| Formula | Symmetry | System | Functional | Remark | Result |
|---|---|---|---|---|---|
| FeMnCo2Ni8 | P-31m | - | HSE06 | doubtful: it includes the strain energy of another functional's geometry | formation energy -0.09 eV/atom |
| K2CdSiTe4 | I-42m | - | HSE06 | - | lattice constant a 8.669 Å; lattice constant c 7.242 Å; density 4.448 g/cm³; mean distance to the nearest neighbour 2.844 Å; shortest distance from Cd to its first shell of neighbours 2.872 Å; longest distance from Cd to its first shell of neighbours 2.872 Å |
| Ti5ZnGe2 | I4/mmm | - | LDA | - | density of states within about 0.2 eV of the Fermi level 1.020 states/eV per atom |
| Ta11W | Cmmm | +4.5% biaxial strain in the (001) plane | r2SCAN | - | volume 18.4 Å³/atom |